| compound | space group | system | functional | remark | result |
|---|---|---|---|---|---|
| baddeleyite-type HfO₂ | - | pair made of an Y-on-Hf substitution and a Mg-on-Hf substitution (Y_Hf–Mg_Hf), charge 0, spin 1/2, about C1 symmetry, nucleus: O with 1 O at 1.32 Å, 1 Hf at 2.26 Å and 1 Y at 2.39 Å, 1.32 Å from the atom with the most spin | PBEsol on HSE06 geometries | the sign means little, as η is near 1 | oxygen-17 quadrupole coupling constant (QCC) -14.4 MHz |
| monoclinic ZrO₂ | P2₁/c, #14 | pair made of a Hf-on-Zr substitution and a Ge-on-Zr substitution (Hf_Zr–Ge_Zr), charge +1, spin 1/2, about C1 symmetry, nucleus: O with 3 Zr at 2.15 to 2.27 Å and 1 Hf at 2.26 Å, 2.52 Å from the atom with the most spin | r²SCAN on HSE06 geometries | - | oxygen-17 quadrupole coupling constant (QCC) -0.67 MHz; local spin population from Voronoi analysis 0.025 electrons |
| HfZrO₄ | Pc, #7 | W-on-Hf substitution (W_Hf), polar orthorhombic phase, Hf and Zr in alternate (001) planes, charge +1, spin 1/2, about C1 symmetry, nucleus: O with 1 W at 2.06 Å, 2 Zr at 2.17 to 2.32 Å and 1 Hf at 2.28 Å, 2.06 Å from the atom with the most spin | r²SCAN on HSE06 geometries | - | oxygen-17 quadrupole coupling constant (QCC) -2.00 MHz; local spin population from Voronoi analysis 0.039 electrons |